Calculated properties

Compound; Space group; System; Theory; Nitrogen vacancy energy E_vac with the random-phase approximation (RPA) correction [eV]
HfBaN2; P4/nmm, no. 129; neutral N vacancy; r2SCAN with the RPA's correction; 3.57
B1 ScN; -; neutral N vacancy; r2SCAN with the RPA's correction; 3.19
Ti4CN3; R-3m, no. 166; neutral N vacancy; r2SCAN with the RPA's correction; 2.73
rocksalt TiN; -; neutral N vacancy; r2SCAN with the RPA's correction; 2.84